[r2SCAN meta-GGA] NbAu3 [Pmmn]: θD from elastic constants = 247.8 K